Simulation summary

compound & symmetry & system & experiment & functional & remark & result \\
\hline
W₃Ge₂Si₄ & Cm & +2.25% biaxial strain in the (100) plane & - & LAK & doubtful & density of electronic states g(E) within roughly 0.2 eV on either side of the Fermi level 0.088 states/eV per atom \\
V₂OTeI₂ & P4mm & at 8 GPa & - & r²SCAN+rVV10 & - & density of electronic states g(E) within roughly 0.2 eV on either side of the Fermi level 0.575 states/eV per atom \\
ScInO₃ & R3c & - & - & r²SCAN+D3(BJ)-ATM & without LO-TO splitting & top zone-centre optical mode 643 1/cm \\
ordered AlW₀.₅Mo₀.₅ & C2/m & +1% biaxial strain in the (001) plane & - & r²SCAN & - & density of electronic states g(E) within roughly 0.2 eV on either side of the Fermi level 0.471 states/eV per atom; mean carrier speed at the Fermi energy 6.704 10⁵ m/s; E_strain 3.637 meV atom⁻¹; avg. in-plane stress (+ = tension) 3.782 GPa \\
TaNb3C4 & Pmm2 & +3.6% biaxial strain in the (100) plane, other dimensions held & - & r²SCAN & - & density of electronic states g(E) within roughly 0.4 eV on either side of the Fermi level 0.231 states/eV per atom \\
Zr₄S₂Se₃Te₃ & P3m1 & - & - & PBE+D3(BJ) & - & min. optical phonon freq. at Γ (imag. as negative) 13.93 1/cm \\
Ti₂CS₂ & I4/mmm & +1.12% shear strain between [110] and [001] & - & r²SCAN+rVV10 & - & mean nearest-neighbour (NN) spacing 2.230 Å; shortest bond length from S to its first coordination sphere 2.538 Å; maximum distance from S to its first-shell neighbors 2.541 Å \\
InScAl₂Se₆ & Cm & - & - & LDA & doubtful: it includes the strain energy of another functional's geometry & ΔEf -0.9 eV per atom \\
ordered W₀.₅Mo₀.₅O₃ & Imma & at 3 GPa & - & r²SCAN & - & average volume per atom 14 Å^3/atom \\
Li4AgF5 & C2/m & -1.5% biaxial strain in the (001) plane & - & GGA-PBEsol & - & a 9.416 Å; lattice parameter b 2.791 Å; lattice parameter c 8.082 Å; crystallographic density Dx 3.992 g/cc; mean nearest-neighbour (NN) spacing 1.979 Å; shortest bond length from Li to its first coordination sphere 1.903 Å \\
MgYAuPb & F4̄3m & - & - & SevenNet-0 (machine-learned potential) & - & min. optical phonon freq. at Γ (imag. as negative) 49.36 1/cm \\
Co3NiSi8 & I4/mmm & +2% biaxial strain in the (001) plane, other dimensions held & - & PET-OMat-S (machine-learned potential) & - & E_strain 8.942 meV atom⁻¹; avg. in-plane stress (+ = tension) 5.316 GPa \\
MgCd2HgTe4 & Pm & - & - & GGA-PBEsol & - & harmonic average of the effective mass of holes over crystal directions 0.161 m_0 \\
rutile VO₂ & P4₂/mnm & -1.5% uniaxial strain along [001] & - & GGA-PBEsol & - & average strain perpendicular to the loading direction 0.419 % \\
BiSbS3 & - & sheet & - & AM05 & - & valence band maximum below the vacuum level 6.1 eV \\
HfZrTi2O8 & Cmm2 & - & - & LDA & - & calculated direct band gap 2.214 eV \\
Sr₂GaSbO₆ & P4/mcc & - & - & vdW-DF-cx & doubtful: it includes the strain energy of another functional's geometry & E − E(I4/m ordering) 33.24 meV atom⁻¹ \\
ordered Ge₀.₁Si₀.₉ & R3m & - & - & r²SCAN+rVV10 & - & effective mass of electrons 0.26 m_0 \\
alpha-LiAlO₂ & - & +1.5% biaxial strain in the (0001) plane, other dimensions held & - & PBEsol+D3(BJ) & - & effective mass of electrons 0.50 m_0 \\
2H-WSSe & P6₃mc & - & - & MACE-MPA-0+D3(BJ) (machine-learned potential) & - & average volume per atom 19 Å^3/atom \\
chalcopyrite BeSiN₂ & I4̄2d & +0.8% uniaxial strain along [001] & - & GGA-PBEsol & - & E_strain 0.492 meV atom⁻¹; uniaxial stress σ (positive in tension) 2.473 GPa \\
Lu & P6₃/mmc & - & density = 9.84 g/cm³ (hexagonal, 298 K), a = 3.505, c = 5.549 Å (hcp, 297 K) & GGA-PBE & - & crystallographic density Dx 9.968 g/cc; mean nearest-neighbour (NN) spacing 3.404 Å; a 3.507 Å; lattice parameter c 5.474 Å; average distance from the Lu site to its 12 nearest neighbors 3.456 Å \\
K4Br3Cl & Im-3m & - & - & LDA & - & harmonic average of the effective mass of holes over crystal directions 0.991 m_0 \\
FeB & Pnma & -0.5% biaxial strain in the (001) plane & unstrained FeB (FeB type, Pnma): saturation moment per atom = 0.56 μB (bulk magnetic measurements) & GGA-PBEsol & - & net magnetization 0.6 Bohr magnetons per atom \\